gaseous [(LiI)2]⁺, doublet, rearranged, cation of: lithium iodide dimer by ωB97X-D3(BJ) => per-atom Li Hirshfeld charge 0.52 e, per-atom I Hirshfeld charge -0.02 e, Hirshfeld spin on each Li 0.01, Hirshfeld spin on each I 0.49
gaseous [(LiF)2]⁺, doublet, cation of: lithium fluoride dimer by ωB97X-D3(BJ) => per-atom Li Hirshfeld charge 0.69 e, per-atom F Hirshfeld charge -0.19 e, Hirshfeld spin on each Li 0.00, Hirshfeld spin on each F 0.50